Calculated properties

GGA-PBEsol gives Zn substituting for Rh at the Σ3 (112)[1-10] symmetric tilt grain boundary in CsCl-type RhAl (one solute atom per 0.87 nm²) (remark: not checked against measurements) an impurity segregation energy at the most favourable site with respect to a substitutional lattice site in bulk RhAl (negative = exothermic) of -1.03 eV.